First-principles data

Mg3Au4Al (P4/mmm) by PET-OMat-S (machine-learned potential) -> formation energy -0.55 eV per atom
Ta3In3Al2 (P-62m) by r2SCAN+SOC -> formation energy 0.08 eV per atom
KS8 (I-4m2) by DFT-PBEsol -> formation energy -0.15 eV per atom
K3YNb2O8 (P-3m1) by SevenNet-l3i5 (machine-learned potential) -> formation energy -2.57 eV per atom
Ti2NbIr (P42/mmc) by r2SCAN+SOC -> formation energy -0.60 eV per atom
La3In2Si (P-3m1) by hybrid DFT (HSE06) -> formation energy -0.59 eV per atom
Pb5SnSe6 (P-3m1) by PET-MAD-S 1.6 (machine-learned potential) -> formation energy -0.64 eV per atom
Sr2AlTaO6 (strontium aluminum tantalate) (P4/mmm) by MS-PBEl (remark: doubtful: it includes the strain energy of another functional's geometry) -> formation energy -2.97 eV per atom